First-principles data

Formula & Space group & Case & Theory & Result & experimental value \\
\hline
AuGa$_{3}$ & I4/mmm, #139 & - & DFT (PBEsol) & mean atomic volume 17.2 Å³ per atom & - \\
Sc3InAl2N6 & Cm & -1.5% biaxial strain in the (001) plane & r2SCAN+D3(BJ) & mean high-frequency relative permittivity 7.495; directionally averaged long-wavelength refractive index 2.738 & - \\
cobalt orthosilicate (Co$_{2}$SiO$_{4}$) & Fd$\bar{3}$m, #227 & +2% axial strain in the [001] direction & DFT (PBE) & D$_{calc}$ 5.099 g/cm³; average nearest-neighbor distance ⟨d$_{NN}$⟩ 1.787 Å; shortest bond length from Co to its first coordination sphere 2.090 Å; first-shell Co bond distance (max.) 2.142 Å; avg. transverse strain ε$_{T}$ -0.602 % & unstrained Co2SiO4 (spinel, Fd-3m): density 5.174 g/cm³ (from X-ray cell) \\
Ba2BiVO6 & P4/mmm & - & CHGNet 0.3.0 (machine-learned potential) & elastic stiffness coefficient c$_{44}$ 35.77 GPa; polycrystalline Poisson's ratio ν (Hill average) 0.291; aggregate compressional wave velocity V$_{P}$ 5.024 km s⁻¹; polycrystalline transverse sound velocity 2.726 km s⁻¹; θ$_{D}$^el 364.7 K & - \\